First-principles data

At the r2SCAN meta-GGA level, a (103)-oriented surface of tetragonal AlRu$_4$Si$_3$ (P4/mmm) shows a work function of 4.8 eV.

According to r2SCAN meta-GGA, a (112)-oriented surface of orthorhombic NiScHo (Pnma) (spin-paired calculation) has a work function of 3.4 eV.

According to r2SCAN meta-GGA, the (10-14) surface of ScWC2 (P63/mmc) has a work function of 4.2 eV.

According to r2SCAN+rVV10, a (010)-oriented surface of orthorhombic YGe$_2$Si (Cmcm) has a work function of 4.8 eV.

According to GGA-PBEsol, a (10$\bar{1}$)-oriented surface of monoclinic RhSm$_2$Ca$_5$ (C2/m) has a work function of 2.7 eV.

At the r2SCAN meta-GGA level, a (101)-oriented surface of tetragonal NiMg (P4/mmm) (spin-paired calculation) shows a work function of 4.1 eV.

At the r2SCAN meta-GGA level, a (11$\bar{2}$0)-oriented surface of rhombohedral MnCrV$_2$Si (R3m) shows a work function of 4.5 eV.

At the r2SCAN meta-GGA level, a (110)-oriented surface of cubic SnCu$_2$Li (Fm$\bar{3}$m) shows a work function of 4.2 eV.

According to r2SCAN+rVV10, a (103)-oriented surface of orthorhombic Hf$_3$C (Immm) has a work function of 3.8 eV.

According to r2SCAN+rVV10, the (01-13) surface of Ca3Y3Bi2Te4 (P-3m1) has a work function of 3.0 eV.

At the r2SCAN meta-GGA level, a (111)-oriented surface of tetragonal divanadium hydride (V$_2$H) (P4$_2$/mnm) shows a work function of 4.5 eV.

According to r2SCAN meta-GGA, a (100)-oriented surface of orthorhombic Be$_5$CO$_5$ (Pmn2$_1$) has a work function of 5.7 eV.

According to r2SCAN meta-GGA, a (001)-oriented orthorhombic Sr3AgHBrF3 surface (No. 59) has a work function of 3.2 eV.

At the r2SCAN meta-GGA level, a (110)-oriented surface of tetragonal RhLu$_6$N$_4$ (I4/mmm) shows a work function of 2.8 eV.

At the r2SCAN meta-GGA level, a (100)-oriented surface of FeSi-type GaPd shows a work function of 4.5 eV.

According to r2SCAN meta-GGA, a (110)-oriented surface of cubic Sn$_2$Hf$_6$O (Fm$\bar{3}$m) has a work function of 3.6 eV.